DFT results

BaZr6Sn (Cmcm)
functional: r2SCAN
mass per unit volume: 6.13 g/cm3
decomposition energy (negative if stable): 91 meV/atom
cohesive energy: 5.09 eV/atom
electronic DOS g(EF): 1.08 per eV per atom

LiNdRuSi (P4/nmm, tetragonal)
functional: r2SCAN
mass per unit volume: 5.01 g/cm3

Ag8Cd3MnSn4Te12S4 (Pm)
functional: r2SCAN+rVV10
mass per unit volume: 5.77 g/cm3
decomposition energy (negative if stable): 68 meV/atom
cohesive energy: 3.05 eV/atom

MgScTi₂CN₃ (R3m, rhombohedral)
functional: r2SCAN
mass per unit volume: 4.41 g/cm3
decomposition energy (negative if stable): 110 meV/atom
cohesive energy: 6.11 eV/atom
electronic DOS g(EF): 0.11 per eV per atom

ZnInGa₂As₃Te (Cmc2₁, orthorhombic)
functional: r2SCAN
mass per unit volume: 5.45 g/cm3
decomposition energy (negative if stable): 53 meV/atom
cohesive energy: 2.97 eV/atom

NbRh₃ (P6₃/mmc, hexagonal)
functional: r2SCAN
mass per unit volume: 11.54 g/cm3
decomposition energy (negative if stable): -104 meV/atom
cohesive energy: 6.27 eV/atom
electronic DOS g(EF): 0.46 per eV per atom

RbTi6N8 (P21/m)
functional: r2SCAN
mass per unit volume: 4.32 g/cm3
cohesive energy: 6.08 eV/atom
electronic DOS g(EF): 0.254 per eV per atom

CsAcTi₂O₆ (Pm-3m, cubic)
functional: r2SCAN+rVV10
mass per unit volume: 7.17 g/cm3
decomposition energy (negative if stable): 99 meV/atom
cohesive energy: 6.43 eV/atom

TlInO₂ (R32, rhombohedral)
functional: r2SCAN+rVV10
mass per unit volume: 7.92 g/cm3
decomposition energy (negative if stable): 165 meV/atom
cohesive energy: 3.96 eV/atom

YGa₈Al₇As₁₆ (I-42m, tetragonal)
functional: HSE06
mass per unit volume: 4.48 g/cm3
decomposition energy (negative if stable): 71 meV/atom

PdCu3Sb2 (P-4m2)
functional: r2SCAN
mass per unit volume: 8.95 g/cm3
cohesive energy: 3.57 eV/atom
electronic DOS g(EF): 0.318 per eV per atom

Sc20O19 (I4/m)
functional: r2SCAN+rVV10
mass per unit volume: 4.57 g/cm3
decomposition energy (negative if stable): 66 meV/atom
cohesive energy: 6.67 eV/atom
electronic DOS g(EF): 0.40 per eV per atom

Be₄Ga₃Ge₂As₃Te₄ (P222₁, orthorhombic)
functional: r2SCAN+rVV10
mass per unit volume: 5.18 g/cm3
decomposition energy (negative if stable): 45 meV/atom
cohesive energy: 3.59 eV/atom

In₂ThBr₆ (C2/c, monoclinic)
functional: r2SCAN+rVV10
mass per unit volume: 5.47 g/cm3
decomposition energy (negative if stable): -3 meV/atom
cohesive energy: 3.69 eV/atom

Ir5Ge2B (I4/mcm)
functional: r2SCAN
mass per unit volume: 16.95 g/cm3
decomposition energy (negative if stable): 380 meV/atom
cohesive energy: 6.06 eV/atom
electronic DOS g(EF): 0.73 per eV per atom

HgTa4S8 (P63/mmc)
functional: r2SCAN
mass per unit volume: 7.36 g/cm3
decomposition energy (negative if stable): 37 meV/atom
cohesive energy: 5.38 eV/atom
electronic DOS g(EF): 0.19 per eV per atom